Computed values

1. beta-N4Si3 [P63/m, no. 176], Ag on the Si site, spin magnetic moments of 1 and 0 μB in charge states -2 and -3, respectively: HISS (remark: such values missed their lab check) vertical luminescence energy for conduction-band electron capture, initial defect charge -2 2.29 eV, vertical defect-to-conduction-band transition energy, initial charge -3 3.69 eV, photon energy of vertical emission on hole capture at charge -3, if radiative 2.94 eV, Franck-Condon photoionization energy for hole release from charge -2 4.33 eV
2. the gas-phase reaction CH3C(O)OH + Si(NH2)(OSiH3)3 → NH3 + Si(OSiH3)3(OC(O)(CH3)), second reactant: a molecular model of an amino group on oxide; surface modeled: silicon oxynitride: ωB97X-D3(BJ) H-N bond length in the first product (bond formed by the reaction) 1.01 Å, Mayer bond order of the new H-N bond in the first product 1.00, distance between the newly bonded Si and O atoms in the second product 1.68 Å, Mayer bond order of the new Si-O bond in the second product 1.11, Hirshfeld net atomic charge on the silicon atom at the site of reaction in the second product 0.62 e
3. a-InGaZnO4 obtained at a quenching rate of 270 K ps⁻¹, Zn atom (neighbours O at 1.97, 1.99 and 2.07 Å; H at 1.63 Å; nearest metal Zn at 2.91 Å; 1.63 Å from the defect) at an O vacancy holding two H (charge +2; as one H on metal and a hydroxyl; the missing O was bonded to 2 In and 2 Zn; nearest metals Zn at 1.7 Å, Zn at 1.9 Å, In at 2.9 Å, In at 3.4 Å and Ga at 3.5 Å): LAK on r2SCAN geometries (remark: such values missed their lab check; a learned potential made the glass; includes a lasting rearrangement of the glass) nuclear quadrupole coupling constant C_Q of ⁶⁷Zn -18.5 MHz, quadrupole asymmetry parameter η 0.84
4. Cu solute atom at the [1-10]-axis Σ3 symmetric tilt CSL boundary on the (112) plane of bcc Mo, one impurity atom per 0.73 nm²: RPBE (remark: the same calculation in r2SCAN missed its lab check) segregation energy at the preferred site with respect to the substitutional position in bulk Mo (negative = exothermic) -0.28 eV
5. asymmetrical [110] tilt boundary (0 0 1)∥(-2 2 1) (70.5° misorientation) in NiAl with the CsCl structure: PBEsol + Landauer transport (remark: the same calculation in r2SCAN missed its lab check on pure metals' clean boundaries) specific resistance 0.693 fΩ m², mean electron reflection probability for incidence from the (0 0 1) grain 39.4 %, mean electron reflection probability for incidence from the (-2 2 1) grain 43.7 %, Landauer conductance divided by cross-sectional area 0.5994 ×10¹⁵ S/m²
6. corundum V2O3 [R-3c]: RPBE//rev-vdW-DF2 (remark: open d shells are described poorly without a U; only collinear orders in a small cell were searched) net moment m per formula unit 2.28 μ_B, largest site-resolved magnetic moment 1.07 μ_B [experiment: ordered moment 1.2 μB (for V)]
7. amorphous In-Ga-Zn oxide (In:Ga:Zn = 10:1:1), O atom (neighbours In at 2.04 Å (which has 5 O), In at 2.08 Å (6 O), In at 2.09 Å (5 O)), defect-free, quenched sample 4, 1 eV broadening, energy scale calibrated to ZnO's measured peak: r2SCAN with a full core hole (remark: not checked against measurements; a learned potential made the glass) σ_peak (O K-edge absorption, 1st of 5 peaks) 0.91 Mb, O K-edge XANES peak height (absolute cross section, 2nd of 5 peaks) 0.59 Mb, absolute height of the 3rd of 5 oxygen K-edge absorption peaks 0.71 Mb, oxygen K-edge X-ray absorption cross section at peak 4 of 5 0.68 Mb, oxygen K-edge X-ray absorption cross section at peak 5 of 5 0.44 Mb
8. gas-phase dissociative ionization e⁻ + B(OMe)3 → B(OMe)2⁺ + OCH3 + 2 e⁻: CCSD(T)//ωB97X-D3(BJ) (remark: not checked against measurements) 0 K thermochemical threshold energy 11.86 eV
9. amorphous TiO2 with 4.1 OH per nm², reaction O-H* + Ru(EtCp)2 → O-Ru(EtCp)* + EtCpH (Ru(EtCp)2 = bis(ethylcyclopentadienyl)ruthenium) at a full inhibitor layer of butanethiol (bound by BuSH + OH* → C4H9S* + H2O; 2.7 per nm²), 1.46 nm² cell: r2SCAN+rVV10 (remark: an unconfirmed saddle; one patch of a glass that a learned potential made) atoms-in-molecules (AIM) charge of the reacting H atom at the transition state 0.47 e, atoms-in-molecules (AIM) charge of the reacting Ru atom at the transition state 0.80 e, atoms-in-molecules (AIM) charge of the reacting C atom at the transition state -0.23 e
10. interstitial S at the asymmetric 52.2° grain boundary (3 -4 0)/(2 -11 10) (Σ75) in fcc Cu, site ranked 2 of 62 from the most stable by a learned potential, 1.04 solute atoms per nm²: PBEsol + Landauer transport (remark: the same calculation in r2SCAN missed its lab check on pure metals' clean boundaries) change in specific resistance relative to the clean grain boundary 0.101 fΩ m², specific resistance 0.296 fΩ m², mean electron reflectivity 25.7 %, Landauer conductance divided by cross-sectional area 0.8684 ×10¹⁵ S/m²
11. bulk SnO2 (P42/mnm) in which S substitutes for 3.12 mol% of the O (dopant density 1.7×10²¹ cm⁻³), periodic array of neutral dopants, at the undoped r2SCAN lattice, site symmetry m, no spin-orbit coupling: TASK on r2SCAN geometries (remark: not checked against measurements; another form is close in energy, and other methods may prefer it) energy separation of filled and empty bands in the doped crystal at the calculated k-points 2.364 eV
12. gas-phase reaction HfCp2Cl2 → HfCp2Cl + Cl: r2SCAN-D4//PBE0-D3(BJ) (remark: not checked against measurements) enthalpy of bond dissociation at 298 K 446.5 kJ/mol